Computed values

Ca3Au2Al3 (Pnma, No. 62) was studied in r2SCAN, where its N(E_F) with SOC equals 0.57 per eV per atom. Within r2SCAN, Ca3MgIr3 (Cmcm, No. 63) is found to have a N(E_F) with SOC of 0.44 per eV per atom and an E_coh (SOC) of 4.32 eV atom⁻¹. Ca8Ag2Au (C2/m, No. 12) was studied in r2SCAN, where its N(E_F) with SOC equals 0.71 per eV per atom. Within r2SCAN, ordered ZrSb0.25As0.5P0.25 (P-6m2, No. 187) is found to have a N(E_F) with SOC of 0.28 per eV per atom. Within r2SCAN+rVV10, BiIn4SnS8 (R3m, No. 160) is found to have a N(E_F) with SOC of 0.17 per eV per atom. Within r2SCAN, Pd6CuSb (C2/m) is found to have a N(E_F) with SOC of 0.42 per eV per atom. Hf3Zn11 (Immm, No. 71) was studied in r2SCAN, where its N(E_F) with SOC equals 0.41 per eV per atom and its E_coh (SOC) equals 2.65 eV atom⁻¹. Sr2Ir2InSi (P4mm, No. 99) was studied in r2SCAN, where its N(E_F) with SOC equals 0.45 per eV per atom. Y2Pt3GeSi4 (P-4m2, No. 115) was studied in r2SCAN, where its N(E_F) with SOC equals 0.27 per eV per atom. Within r2SCAN, HfAuZn (P6_3/mmc, No. 194) is found to have a N(E_F) with SOC of 0.51 per eV per atom. SrCa2Pt7B2 (R-3m, No. 166) was studied in r2SCAN, where its N(E_F) with SOC equals 0.21 per eV per atom. Within r2SCAN, PtCu4 (I4/m, No. 87) is found to have a N(E_F) with SOC of 0.33 per eV per atom and an E_coh (SOC) of 4.25 eV atom⁻¹.